| compound | case | functional | remark | free-carrier-to-dopant ratio n_free/N_dop (carriers in host bands) |
|---|---|---|---|---|
| Te-doped 2H-MoSe₂ (P63/mmc) with 1% of Se sites substituted (3.2×10²⁰ cm⁻³) | bulk layered material, ordered neutral dopants, lattice constants fixed at pristine r2SCAN+rVV10 values, SOC neglected | r2SCAN on r2SCAN+rVV10 geometries | not checked against measurements | 0.00 |
| HfS₂ (P-3m1) with 11.1% Re substitution for Hf (1.7×10²¹ cm⁻³) | bulk layered material, ordered neutral dopants, lattice constants fixed at pristine r2SCAN+rVV10 values, SOC neglected | r2SCAN on r2SCAN+rVV10 geometries | not checked against measurements; one dopant per cell can't show mixed charge states | 0.00 |
| Sc-substituted GaN (P63mc, Ga-site dopant fraction 2.78%, dopant concentration 1.2×10²¹ cm⁻³) | periodically doped with neutral impurities, r2SCAN cell parameters from before doping, excluding SOC | DFT-r2SCAN | not checked against measurements | 0.00 |
| Ru-doped 2H-MoTe₂ (P63/mmc) with 4.17% of Mo sites substituted (5.4×10²⁰ cm⁻³) | bulk layered material, dopants in the neutral charge state, periodically repeated, pristine-host r2SCAN+rVV10 cell, C2v (mm2) point symmetry at the dopant site, without SOC | r2SCAN on r2SCAN+rVV10 geometries | not checked against measurements; another form is close in energy, and other methods may prefer it; one dopant per cell can't show mixed charge states | 0.00 |
| SnO2 (P42/mnm) with Mn on 4.17% of the Sn sites (1.1×10²¹ cm⁻³) | periodic array of neutral dopants, at the undoped r2SCAN lattice, no spin-orbit coupling | DFT-r2SCAN | not checked against measurements; one dopant per cell can't show mixed charge states | 0.00 |
| hexagonal SiC (4H, P6₃mc) containing 7.6×10²⁰ Mn atoms/cm³ in place of 1.56% of the Si atoms | periodically repeated neutral dopants, k site coordinated by 4 C, r2SCAN lattice constants of the pristine host, site symmetry 3m, no SOC | LAK on r2SCAN geometries | not checked against measurements; another form is close in energy, and other methods may prefer it; one dopant per cell can't show mixed charge states | 0.00 |
| hexagonal SiC (4H, P6₃mc) with 3.0×10²¹ O atoms/cm³ occupying 6.25% of the C positions | supercell with periodic neutral dopants, hexagonal site, 4 nearest-neighbour Si, lattice vectors of the undoped host (r2SCAN), site symmetry m, scalar-relativistic (no SOC) | DFT-r2SCAN | not checked against measurements; the structure may be peculiar to so small a cell; another form is close in energy, and other methods may prefer it; one dopant per cell can't show mixed charge states | 0.00 |
| substitutionally Ti-doped Zn₂SnO₄ (P₄₁₂₂) (12.5% of Sn sites, 1.5×10²¹ cm⁻³) | periodically doped with neutral impurities, r2SCAN cell parameters from before doping, excluding SOC | DFT-r2SCAN | not checked against measurements | 0.00 |
| GaAs (F-43m) with Sc on 3.12% of the Ga sites (6.9×10²⁰ cm⁻³) | periodic array of neutral dopants, at the undoped r2SCAN lattice, no spin-orbit coupling | DFT-r2SCAN | not checked against measurements | 0.00 |
| 2H-WSe2 (P63/mmc) with Mo on 4.17% of the W sites (6.7×10²⁰ cm⁻³) | bulk layered crystal, periodic array of neutral dopants, at the undoped r2SCAN+rVV10 lattice, no spin-orbit coupling | TASK on r2SCAN+rVV10 geometries | not checked against measurements | 0.00 |
| 2H-WSe₂ (P63/mmc) containing 2.0×10²¹ cm⁻³ substitutional O_Se defects (6.25% of Se sites) | bulk layered material, ordered neutral dopants, lattice constants fixed at pristine r2SCAN+rVV10 values, SOC neglected | LAK on r2SCAN+rVV10 geometries | not checked against measurements | 0.00 |